DFT results

When the (10-11) surface plane of Pt-Sn compound Pt₂Sn₃ in R-3c (d_slab = 11.1 Å) is calculated with HSE06 (remark: doubtful: it includes the strain energy of another functional's geometry), the E_surf is 1.05 J/m².